Computed values

At the DFT-LDA level, Ni3Au3Sn2 [Pm] shows a DOS within ~0.2 eV of E_F of 0.530 states/eV per atom.